pyrite-type CdSe2, temperature: 300 by derived from AMSET without the carriers' screening of phonons (r2SCAN's bands fitted to HSE06's, with spin-orbit coupling), and from the phonons' Boltzmann equation (r2SCAN+rVV10) -> peak figure of merit with electrons at 600 K for the lattice scaled from 300 K 0.76
AgAs2 [#14], temperature: 300 by derived from AMSET without the carriers' screening of phonons (r2SCAN's bands fitted to HSE06's, with spin-orbit coupling), and from the phonons' Boltzmann equation (r2SCAN) -> peak figure of merit with electrons at 600 K for the lattice scaled from 300 K 2.72
NbSe2I2 [C2/m], temperature: 300 by derived from AMSET without the carriers' screening of phonons (r2SCAN's bands fitted to HSE06's, with spin-orbit coupling), and from the phonons' Boltzmann equation (r2SCAN+rVV10) -> peak figure of merit with electrons at 600 K for the lattice scaled from 300 K 0.44
GaInTe4Tl2 [#125], temperature: 600, bands: hse06, carriers: electrons, doping: 19 by derived from AMSET without the carriers' screening of phonons (r2SCAN's bands fitted to HSE06's, with spin-orbit coupling), and from the phonons' Boltzmann equation (r2SCAN+rVV10) -> peak figure of merit with electrons at 600 K for the lattice scaled from 300 K 1.96
BrNbTe3 [#15], temperature: 300 by derived from AMSET without the carriers' screening of phonons (r2SCAN's bands fitted to HSE06's, with spin-orbit coupling), and from the phonons' Boltzmann equation (r2SCAN+rVV10) -> peak figure of merit with electrons at 600 K for the lattice scaled from 300 K 0.43
BaCd2Sb2 [Pnma], temperature: 300 by derived from AMSET without the carriers' screening of phonons (r2SCAN's bands fitted to HSE06's, with spin-orbit coupling), and from the phonons' Boltzmann equation (r2SCAN+rVV10) -> peak figure of merit with electrons at 600 K for the lattice scaled from 300 K 1.39
Ag2AlBSe4 [#82] by derived from AMSET without the carriers' screening of phonons (r2SCAN's bands fitted to HSE06's, with spin-orbit coupling), and from the phonons' Boltzmann equation (r2SCAN) -> peak figure of merit with electrons at 600 K for the lattice scaled from 300 K 0.53
Cd2MgSb4Zn [#4], temperature: 300 by derived from AMSET without the carriers' screening of phonons (r2SCAN's bands fitted to HSE06's, with spin-orbit coupling), and from the phonons' Boltzmann equation (r2SCAN) -> peak figure of merit with electrons at 600 K for the lattice scaled from 300 K 2.32
AsIn3S3 [#8] by derived from AMSET without the carriers' screening of phonons (r2SCAN's bands fitted to HSE06's, with spin-orbit coupling), and from the phonons' Boltzmann equation (r2SCAN+rVV10) -> peak figure of merit with electrons at 600 K for the lattice scaled from 300 K 0.15
KLaPbSn2Te5 [#160], temperature: 300 by derived from AMSET without the carriers' screening of phonons (r2SCAN's bands fitted to HSE06's, with spin-orbit coupling), and from the phonons' Boltzmann equation (r2SCAN+rVV10) -> peak figure of merit with electrons at 600 K for the lattice scaled from 300 K 0.49
BaBi2Mg2 [#62], temperature: 300 by derived from AMSET without the carriers' screening of phonons (r2SCAN's bands fitted to HSE06's, with spin-orbit coupling), and from the phonons' Boltzmann equation (r2SCAN+rVV10) -> peak figure of merit with electrons at 600 K for the lattice scaled from 300 K 0.7
STe3 [#152], temperature: 300 by derived from AMSET without the carriers' screening of phonons (r2SCAN's bands fitted to HSE06's, with spin-orbit coupling), and from the phonons' Boltzmann equation (r2SCAN+rVV10) -> peak figure of merit with electrons at 600 K for the lattice scaled from 300 K 1.16
GeSe2Sn [#14], temperature: 300 by derived from AMSET without the carriers' screening of phonons (r2SCAN's bands fitted to HSE06's, with spin-orbit coupling), and from the phonons' Boltzmann equation (r2SCAN+rVV10) -> peak figure of merit with electrons at 600 K for the lattice scaled from 300 K 1.44
GaInTe5 [#82], temperature: 300 by derived from AMSET without the carriers' screening of phonons (r2SCAN's bands fitted to HSE06's, with spin-orbit coupling), and from the phonons' Boltzmann equation (r2SCAN+rVV10) -> peak figure of merit with electrons at 600 K for the lattice scaled from 300 K 1.04